## Ag2CdBi (Pmm2)
r2SCAN+rVV10, from the Fermi surface results
mean intraband plasma frequency: 6.04 eV

## Ni3Ga4 (Ia-3d)
r2SCAN, from the Fermi surface results
mean intraband plasma frequency: 3.22 eV

## Sc3ZrN4 (Cmmm)
r2SCAN, from the Fermi surface results
mean intraband plasma frequency: 5.06 eV

## Ca2YNi (Cmcm)
r2SCAN, from the Fermi surface results
mean intraband plasma frequency: 2.82 eV

## ScTiN2 (R-3m)
r2SCAN, from the Fermi surface results
mean intraband plasma frequency: 5.67 eV

## NbW3 (Fm-3m)
r2SCAN, from the Fermi surface results
mean intraband plasma frequency: 6.99 eV

## Sc3HfN4 (Cmmm)
r2SCAN, from the Fermi surface results
mean intraband plasma frequency: 5.16 eV

## Er15Ga2Si14 (Imm2)
r2SCAN+rVV10, from the Fermi surface results
mean intraband plasma frequency: 3.33 eV